DFT results

Formula	Symmetry	Case	Theory	Distance from the Te atom to its nearest neighbour, Zn (charge +1) [Å]	Displacement of the Te atom from the lattice site (charge +1) [Å]
ordered Mg₀.₅Zn₀.₅Se	P-4m2	point defect Te_{Se}, alloy with ordered site occupancies	r2SCAN+rVV10	2.65	0.09